DFT results

When orthorhombic Sc4CSe3 in Cmmm, #65 is calculated with r2SCAN, the formation energy is -1.61 eV atom⁻¹. We ran r2SCAN on trigonal LaMgAuP2 in P3m1, #156 and found that its bulk elastic modulus is 78 GPa. When cubic ordered Hg0.25Cd0.75O in Pm-3m, #221 is calculated with r2SCAN, the theoretical density is 9.34 g/cm³, the decomposition energy ΔE_d (compound minus competing phases) is 61 meV atom⁻¹, the atomization energy per atom is 2.87 eV atom⁻¹ and the density of states at the Fermi level is 0.12 per eV per atom. When Mg at an interstitial site in monoclinic LaTaO4 is calculated with a hydrogen-like model (on r2SCAN's band mass) (remark: a hydrogen-like estimate), the donor depth below E_c is 0.01 eV and the min(E_T − E_V, E_C − E_T) for the deepest defect level is 0.02 eV. We ran r2SCAN+U on tetragonal Ba24NiV7O40 in I-4m2, #119 (remark: the magnetic order is undecided) and found that its maximum magnetic moment on an individual atom is 1.54 Bohr magnetons, its magnetization is 0.03 T and its ferromagnetic stabilization energy relative to the lowest competing magnetic order is 0.0 meV per magnetic atom. We ran the study of a defect (r2SCAN, against HSE06's band edges) on interstitial Ni in Ag2BeSiS4 in I-4 and found that its formation energy of the defect with the Fermi level at mid-gap, under growth conditions that favour it is 1.82 eV and its interstitial E_f at E_F = E_g/2 (elemental chemical potential) is 1.39 eV. We ran r2SCAN on an orthorhombic NbIr(100) slab in Pmma, #51 (remark: on (100), with the saddle 0.75 eV below the gas) and found that its DFT-r2SCAN reaction barrier for H2O dissociation starting from the free molecule and clean surface is 0.00 eV. We ran r2SCAN on an orthorhombic YScAl(001) slab in Cmcm, #63 and found that its workfunction is 3.44 eV.